Computed values

At the r2SCAN+rVV10 level, the reaction O-[C4H12NSi]* + MoF6 → O-MoF5* + [C4H12NSi]F at a full inhibitor layer of bis(dimethylamino)dimethylsilane (bound by SiMe2(NMe2)2 + H* → SiC4H12N* + C2H7N; 2.1 per nm²) on OH-terminated amorphous SiO2 (4.1 OH nm⁻²) (supercell area of 1.45 nm²) (remark: one patch of a glass that a learned potential made; the slab has a lower form) shows a reacting Si–F bond distance at the saddle point of 1.80 angstrom, a reacting Mo–O bond distance at the saddle point of 2.09 angstrom, a reacting Si–O bond distance at the saddle point of 2.09 angstrom and a reacting Mo–F bond distance at the saddle point of 2.09 angstrom.